Computed values

According to r2SCAN+rVV10, a short-circuited W(110)/wurtzite Al0.67Sc0.33N(0001)/W(110) capacitor (8 cation planes thick, ordered alloy with zigzag chains of the rarer cation, bcc W strained to fit the film, abrupt single-domain model, with 1/3 N added for each outermost cation at its top interface, polarized away from the top interface, at the interface that the polarization points toward) (remark: not checked against measurements) has a Sc(film)–W(electrode) contacts per unit interface area of 16.9 per nm², a minimum Sc(film)–W(electrode) interatomic distance d_min of 2.80 angstrom and an average length of interfacial contacts between Sc atoms of the film and W atoms of the electrode of 3.49 angstrom. According to r2SCAN+rVV10, a short-circuited W(110)/wurtzite Ga0.67Sc0.33N(0001)/W(110) capacitor (8 cation planes thick, ordered alloy with zigzag chains of the rarer cation, bcc W strained to fit the film, single domain, at the interface that the polarization points away from) (remark: not checked against measurements; an interface reacted) has a Sc(film)–W(electrode) contacts per unit interface area of 14.1 per nm², a minimum Sc(film)–W(electrode) interatomic distance d_min of 2.74 angstrom and an average length of interfacial contacts between Sc atoms of the film and W atoms of the electrode of 3.26 angstrom.